AmNaKF6 in P-1 / DFT (r2SCAN) / mean atoms-in-molecules (AIM) basin volume for K: 18.4 Å^3 / mean atoms-in-molecules (AIM) basin volume for Na: 8.6 Å^3 / mean atoms-in-molecules (AIM) basin volume for Am: 14.0 Å^3 / mean atoms-in-molecules (AIM) basin volume for F: 14.2 Å^3
CuIrZrHf in F-43m / DFT (r2SCAN) / formation energy: -0.6 eV/atom
ZnTaHf2 in P4/mmm / DFT (r2SCAN) / DOS(EF): 0.94 per eV per atom
P in P2/m / r2SCAN+rVV10 / elastic constant C46: 3.1 GPa
GaAlS2 in C2/c / r2SCAN+rVV10 shifted to the HSE06 gap / n(589 nm) at 19° from the a axis: 2.61 / index of refraction along b at a wavelength of 589 nm: 2.61 / refractive index (589 nm, 27° from c): 2.69
OsCsH2Br8 in P-1 / hybrid DFT (HSE06) / calculated Eg (direct): 1.65 eV
VSn2CsBr8 in P-1 / r2SCAN+U+rVV10 / formation energy: -1.1 eV/atom
Rh3Mg2P in R-3m / DFT (r2SCAN) / plasma frequency: 3.93 eV / r.m.s. Fermi speed: 4.13 ×10⁵ m/s / product of resistivity and mean free path: 14.5 ×10⁻¹⁶ Ω m² / minimum plasma frequency: 3.01 eV / ωp,max: 5.30 eV / ρλ along the most favorable axis: 8.47 ×10⁻¹⁶ Ω m²
LiC12 in P6/mmm / r2SCAN+rVV10 / Re(ε) at 633 nm: -0.48 / imaginary relative permittivity (2nk) at 633 nm: 2.1
Ga3Sn in I4/mmm / DFT (r2SCAN) / L* (CIELAB colour): 95 / a* value: -1 / CIELAB b*: 0.00 / CIE 1976 a,b chroma: 1
Ta12O29(PO4) in C2 / DFT (r2SCAN) / spontaneous magnetization: 0.016 T / spin polarization of the density of states at the Fermi level: -49 %
Mo3W2 in I4/mmm / DFT (r2SCAN) / L* (CIELAB colour): 80 / a* value: 2 / CIELAB b*: -1 / CIE 1976 a,b chroma: 2